Calculated properties

Crystal; Symmetry; System; Functional; Remark; Mean transverse hole mobility μ_h (⊥ loading axis, T = 300 K) [cm2/V·s]
3R-molybdenum diselenide; R3m; ε_[11-20] = -0.75%, uniaxial; PBEsol on HSE06 bands + SOC; doubtful; 165.7
tetragonal tin silicide SnSi5; I-4m2; ε_[001] = +1.5%, uniaxial; PBEsol on HSE06 bands + SOC; -; 4636